Computed values

Formula & Space group & Case & Method & Remark & Maximum spin magnetic moment on a single atom [μB] \\
\hline
WCrO$_{4}$ & Immm & - & optB88-vdW & - & 2.561 \\
NiCd3O4 & Pmmm & - & LDA & - & 1.396 \\
ZnZrIrNi & F$\bar{4}$3m & at the lattice parameters of MgZrIrNi & BLYP+SOC & doubtful & 0.000 \\
Ca$_{2}$Fe$_{2}$OS$_{2}$F$_{2}$ & I4/mmm & - & r²SCAN & - & 3.402 \\
Mg$_{3}$MnO$_{4}$ & Pm$\bar{3}$m & - & r2SCANh & - & 4.311 \\
Sr$_{2}$MnSnO$_{6}$ & I4/m & +1.2% (001) biaxial strain & AK13 & - & 2.913 \\
VZrTaO$_{6}$ & P4$_{2}$nm & at the lattice parameters of VRuTaO$_{6}$ & r²SCAN & doubtful & 1.532 \\
Cs$_{2}$LiMoF$_{6}$ & Fm$\bar{3}$m & - & mBEEF & - & 2.606 \\
DyMn$_{2}$O$_{6}$ & P$\bar{3}$1m & - & HSE06 & - & 5.391 \\
VBr$_{2}$ & P$\bar{3}$m1 & - & HSE06+D3(BJ) & - & 2.694 \\
Mg2VO3 & Immm & - & r²SCAN & - & 2.283 \\
MoGaOCl$_{4}$ & C2 & - & HSE06 & - & 0.509 \\